At the r²SCAN level, BiSbSeTe$_{2}$ (space group Cm) (remark: doubtful: it includes the strain energy of another functional's geometry) shows an E$_{f}$ of -0.2 eV/atom.

At the GGA-PBE level, Sr2Fe2O5 (space group P4/mmm) shows an E$_{f}$ of -2.0 eV/atom. When Sr2Fe2O5 (Ima2) is measured, the formation enthalpy is -509.6 kcal/mol (298 K).

At the PET-OMAD-S (machine-learned potential) level, a nanosheet of GeSnSe$_{4}$ shows an E$_{f}$ of -0.2 eV/atom.

At the SevenNet-l3i5 (machine-learned potential) level, Hf4TaC5 (space group R-3m) shows an E$_{f}$ of -1.0 eV/atom.

According to GGA-PBEsol, Ti$_{4}$NbN$_{5}$ (space group I4/mmm) has an E$_{f}$ of -1.8 eV/atom.

At the GGA-PBE level, GeSb$_{2}$Se$_{4}$ (space group R-3m) (remark: doubtful: it includes the strain energy of another functional's geometry) shows an E$_{f}$ of 0.0 eV/atom.

At the LDA level, Ni2GeSi (space group P21/m) (remark: doubtful: it includes the strain energy of another functional's geometry) shows an E$_{f}$ of -0.5 eV/atom.

According to GGA-PBEsol, CaSrTi$_{2}$O$_{6}$ (space group Pmm2) has an E$_{f}$ of -3.3 eV/atom.

At the PET-OMat-S (machine-learned potential) level, Co3Rh (space group P-6m2) shows an E$_{f}$ of 0.0 eV/atom.

According to PBE+U, KMnP3O9 (space group P-6c2) has an E$_{f}$ of -2.7 eV/atom.

At the PET-OMat-S (machine-learned potential) level, a nanosheet of ReW$_{2}$S$_{3}$Se$_{3}$ shows an E$_{f}$ of -0.6 eV/atom.

At the GGA-PBE level, Cu$_{2}$TaNbO$_{6}$ (space group R3) shows an E$_{f}$ of -2.0 eV/atom.

According to GGA-PBE, Cs4GaNbCl12 (space group R-3m) (remark: doubtful: it includes the strain energy of another functional's geometry) has an E$_{f}$ of -1.6 eV/atom.

According to LDA, MgLiF$_{3}$ (space group Pm-3m) (remark: doubtful: it includes the strain energy of another functional's geometry) has an E$_{f}$ of -3.3 eV/atom.

According to PET-OMAD-S (machine-learned potential), Al$_{2}$GaN$_{3}$ (space group Cm) has an E$_{f}$ of -1.2 eV/atom.

According to BLYP, LiMgP (space group P4/nmm) has an E$_{f}$ of -0.8 eV/atom.